DFT results

[DFT-LDA] InSnBi (space group P4̄3m), using the AuSnBi cell parameters (remark: doubtful): density of states within about 0.4 eV of the Fermi level = 0.503 states/eV per atom
[r2SCAN meta-GGA] Nb₂WReS₈ (space group Amm2): density of states within about 0.4 eV of the Fermi level = 0.331 states/eV per atom